Computed values

Crystal	Space group	Case	Theory	Result
Ir3Pt (11-20)	#166	t_film = 8.2 Å	DFT (PBEsol)	surface energy σ 3.0 J m-2
In3Al2NP4	#8	-	HSE06 hybrid DFT	cell volume per atom 21 Å³ per atom
Pd2P	#36	-	DFT (PBEsol)	density of states within about 0.4 eV of the Fermi energy 0.336 states/eV per atom
Ba4MgAg2	#194	V_Ba^{0} (6-fold site), 42 atoms per supercell, pure elements as reference	PET-OMAD-S (machine-learned potential)	E_form 0.1 eV